Simulation summary

We ran rev-vdW-DF2 on the reaction SiH4* → SiH3* + H* on Mo(110) precovered with 2.3 (Cp) per nm² (1.75 nm² cell) (remark: this method missed its lab check on clean surfaces' barriers) and found that its reverse activation barrier from the separately adsorbed products is 0.45 eV and its energy of the transition state relative to the gas-phase reactant is -2.49 eV.
When surface Si3H8 splitting into SiH3SiH2 and SiH3, all adsorbed, on Co/Si-terminated CoSi(100) precovered with 1.9 C5H5 (Cp) per nm² (1.56 nm² cell) is calculated with optB88-vdW//rev-vdW-DF2 (remark: the same calculation in rev-vdW-DF2 missed its lab check on clean surfaces' barriers), the reverse activation barrier from the separately adsorbed products is 1.02 eV and the energy of the transition state relative to the gas-phase reactant is -2.46 eV.
We ran rev-vdW-DF2 on the bond-breaking step N2H4* → NH2NH* + H* on chlorine-precovered iridium (111), 7.8 Cl nm⁻² (1.03 nm² cell) (remark: this method missed its lab check on clean surfaces' barriers; the barrier may be too high, as the path starts above the reactants' lowest state; the layer rearranges into a higher form than its reference, and a lower one may exist; the search may have missed a lower arrangement of the layer) and found that its reverse activation barrier from the separately adsorbed products is 0.86 eV and its energy of the transition state less that on the clean surface, both relative to the gas is 0.50 eV.
We ran r²SCAN+rVV10//rev-vdW-DF2 on the reaction Ru(Me-amd)(CO)* → Ru(CO)* + Me-amd* on Ru(10-15) precovered with 11.8 O per nm² (1.35 nm² cell, Me-amd: N,N'-dimethylacetamidinate) (remark: the same calculation in rev-vdW-DF2 missed its lab check on clean surfaces' barriers; the layer rearranges into a higher form than its reference, and a lower one may exist; the saddle has no imaginary mode on a rigid slab; the search may have missed a lower arrangement of the layer; DFT didn't follow the whole path) and found that its reverse activation barrier from the separately adsorbed products is 2.89 eV.